We ran HSE06 on r²SCAN geometries on an O atom (bonded to 1 Ga and 2 Zn; 3.45 Å from the defect) at an O vacancy holding two H (charge +2; as one H on metal and a hydroxyl; the missing O was bonded to 2 In and 1 Ga; nearest metals Ga at 1.7 Å, In at 2.0 Å, In at 2.3 Å, In at 3.6 Å and Zn at 4.6 Å) in InGaZnO4 in a low-density amorphous state at 4.75 g/cm³ (remark: such values missed their lab check; a learned potential made the glass) and found that its NQCC C_Q for ¹⁷O is 5.65 MHz.